optB86b-vdW run on HgRbSb (No. 194) finished: ρ = 6.16 g/cm^3, energy above the lowest-energy combination of other phases = -39 meV atom⁻¹, electronic density of states at the Fermi level N(EF) = 0.04 per eV per atom
r2SCAN meta-GGA run on tin tungstate (No. 9) finished: ρ = 7.35 g/cm^3, energy above the lowest-energy combination of other phases = 6 meV atom⁻¹, cohesive energy Ec = 5.78 eV atom⁻¹
DFT (PBEsol) run on LiMg4Sn2 (No. 123) finished: ρ = 3.51 g/cm^3, electronic density of states at the Fermi level N(EF) = 0.37 per eV per atom
r2SCAN meta-GGA run on Au4LaTl2Y (No. 166) finished: ρ = 12.86 g/cm^3, energy above the lowest-energy combination of other phases = 44 meV atom⁻¹, cohesive energy Ec = 3.87 eV atom⁻¹, electronic density of states at the Fermi level N(EF) = 0.47 per eV per atom
r²SCAN+rVV10 run on P2Tc (No. 58) finished: ρ = 5.91 g/cm^3, energy above the lowest-energy combination of other phases = 118 meV atom⁻¹, cohesive energy Ec = 5.04 eV atom⁻¹, electronic density of states at the Fermi level N(EF) = 0.53 per eV per atom
DFT (PBEsol) run on MoP2Ti (No. 187) finished: ρ = 5.94 g/cm^3, electronic density of states at the Fermi level N(EF) = 0.16 per eV per atom
r2SCAN meta-GGA run on B2CrV (No. 38) finished: ρ = 6.03 g/cm^3, energy above the lowest-energy combination of other phases = 1 meV atom⁻¹, cohesive energy Ec = 5.80 eV atom⁻¹, electronic density of states at the Fermi level N(EF) = 0.55 per eV per atom
rev-vdW-DF2 run on AsO6Sb3 (No. 1) finished: ρ = 5.16 g/cm^3, energy above the lowest-energy combination of other phases = 21 meV atom⁻¹